Simulation summary

OsTeSe (211) in P213, cubic / r2SCAN (remark: may be polar) / surface formation energy: 1.27 J/m2
calcium strontium orthosilicate (121) in Pnma, orthorhombic / r2SCAN / surface formation energy: 1.04 J/m2
Sr23SiO24 (013) in Cm, monoclinic / r2SCAN (remark: may be polar) / surface formation energy: 0.59 J/m2
AuCu3-type GdSn3 (111) / r2SCAN / surface formation energy: 0.47 J/m2
CaGeOSe2 in P212121, (102) surface / r2SCAN+rVV10 / surface formation energy: 0.56 J/m2
alpha-tin selenide (011) / r2SCAN+rVV10 / surface formation energy: 0.38 J/m2
GaAl2N3 (010) in Cmc21, orthorhombic / r2SCAN / surface formation energy: 2.23 J/m2
Zn12AuHf11O36 in P1, (1-21) surface / r2SCAN / surface formation energy: 1.31 J/m2
BiAlTe2 (11-22) in P-3m1, trigonal / r2SCAN+rVV10 (remark: perhaps lowered by a distortion) / surface formation energy: 0.23 J/m2
Cs3RbPtTe (120) in Pmn21, orthorhombic / r2SCAN+rVV10 / surface formation energy: 0.32 J/m2
Na3SeS2 in P321, (10-11) surface / r2SCAN+rVV10 / surface formation energy: 0.43 J/m2
LiMgSb (10-10) in P63mc, hexagonal / r2SCAN+rVV10 / surface formation energy: 0.59 J/m2
B2 IrGa (110) / r2SCAN / surface formation energy: 1.16 J/m2
BiGaTeO6 (10-10) in P312, trigonal / r2SCAN / surface formation energy: 0.93 J/m2
Al2GeO5 (310) in Cc, monoclinic / r2SCAN / surface formation energy: 1.76 J/m2
Be2GaSi2N5 (10-1) in P21, monoclinic / r2SCAN / surface formation energy: 2.14 J/m2
Sr2BiGaS5 (100) in Pnma, orthorhombic / r2SCAN+rVV10 / surface formation energy: 0.49 J/m2
Cs8PdI6 in I4/mmm, (301) surface / r2SCAN+rVV10 / surface formation energy: 0.21 J/m2
Zn2Ge3O8 (100) in P4332, cubic / r2SCAN (remark: may be polar) / surface formation energy: 1.76 J/m2
wadsleyite (Mg2SiO4) in Imma, (001) surface / r2SCAN / surface formation energy: 1.53 J/m2
SrAl2ThO6 in Cmcm, (112) surface / r2SCAN / surface formation energy: 1.72 J/m2
Pd7PtIn2Al2 (001) in Pmm2, orthorhombic / r2SCAN+rVV10 / surface formation energy: 1.60 J/m2
B37N35 (110) in Cm, monoclinic / r2SCAN (remark: may be polar) / surface formation energy: 4.94 J/m2
RbAgIn2Zr2F16 (100) in P-1, triclinic / r2SCAN / surface formation energy: 0.40 J/m2